First-principles data

formula, symmetry, case, theory, "d_min(Ni–X) in bulk, X = any neighboring atom, charge state 0 [Å]", "Lowdin charge of Ni, bulk defect in charge state 0 [e]", "relaxation volume in the bulk, charge state 0 [Å3]"
cubic Si, No. 227, "Ni on an interstitial site at the Shockley partial with a 30° angle between Burgers vector and dislocation line, Burgers vector 1/6⟨112⟩, line along ⟨110⟩, glide plane (111), core structure: glide set, with its core atoms paired along the line, one defect per 15.4 Å of line", DFT (r2SCAN), 2.29, 0.51, 4.3